Calculated properties

Q: What does hybrid DFT (HSE06) give for Rh2ZnMg [P4/mmm]?
A: The frequency of the lowest Γ-point optical mode (negative values denote imaginary frequencies) is 140.8 cm⁻¹.

Task: estimate the DFT (PBEsol) result for Cu4InSn [F-43m].
Answer: DOS near EF (about ±0.2 eV) 0.234 states/eV per atom, direction-averaged Drude plasma frequency 6.232 eV and direction-averaged ρλ 13.11 10⁻¹⁶ Ω m²

Task: estimate the DFT (r2SCAN) result for Rb2Na4Ag2SO3 [Pm] (remark: doubtful: the cell and its end members may not have kept one structure).
Answer: mixing enthalpy with respect to Pnnm RbNa2AgO2 and Pnnm RbNa2AgS2 17.63 meV/atom

Q: What does DFT (r2SCAN) give for wurtzite beryllium monoxide (under biaxial strain of +2% in the (10-10) plane, other dimensions fixed)?
A: The frequency of the lowest Γ-point optical mode (negative values denote imaginary frequencies) is 333.4 cm⁻¹, the direction-averaged optical dielectric constant is 2.958 and the orientationally averaged refractive index in the long-wavelength limit is 1.720.
Measurements on unstrained BeO (P63mc) find an electronic permittivity of 2.9 (from n squared). Measurements on unstrained BeO (hexagonal, P63mc) find a refractive index of 1.72 (at 589 nm).

Q: What does DFT (LDA) give for In4AsP3 [Pm-3m] (uniaxially strained by +2% along [110])?
A: The DOS near EF (about ±0.2 eV) is 0.582 states/eV per atom.

Task: estimate the DFT (r2SCAN) result for CSi3 [P2/m].
Answer: DOS near EF (about ±0.2 eV) 0.171 states/eV per atom

Task: estimate the DFT (PBEsol) result for Rb2Pt [Fm-3m].
Answer: theoretical minimum direct band gap 1.603 eV

Q: What does PET-OMAD-S+D3(BJ) (machine-learned potential) give for KLaIn2I6 [R3] (remark: doubtful: it relaxed to a cell whose proportions differ from the given one's by over 8%)?
A: The frequency of the lowest Γ-point optical mode (negative values denote imaginary frequencies) is 15.95 cm⁻¹.

Task: estimate the DFT (LDA) result for Ba2CN2BrI [Cm].
Answer: hole effective mass (harmonic mean over directions) 1.456 m₀

Task: estimate the mBEEF result for Co3NiRu4 [Im-3m].
Answer: net spin moment 0.94 Bohr magnetons per atom

Q: What does DFT (PBEsol) give for ScNi4Ag [F-43m] (lattice parameters set to NdNi4Ag values)?
A: The average distance from each atom to its closest neighbor is 2.583 Å and the mean distance between the scandium site and the 16 closest atoms is 2.899 Å.

Task: estimate the DFT (r2SCAN) result for AcCuOTe [P4/nmm] (-1% biaxial strain in the (001) plane).
Answer: static dielectric constant 16.5

Q: What does DFT (LDA) give for MgZn2S2Se [Imm2] (remark: doubtful: it includes the strain energy of another functional's geometry)?
A: The formation energy per atom is -0.95 eV per atom.

Q: What does DFT (PBEsol) give for YMn2GeSi [I4mm]?
A: The mean atomic volume is 15.6 A^3/atom.

Task: estimate the hybrid DFT (HSE06) result for GaScAl2N4 [Cm].
Answer: theoretical band gap 3.26 eV

Task: estimate the DFT (r2SCAN) result for Ag4TiTe4 [I-42m] (under biaxial strain of -1.5% in the (110) plane).
Answer: static dielectric constant 10.7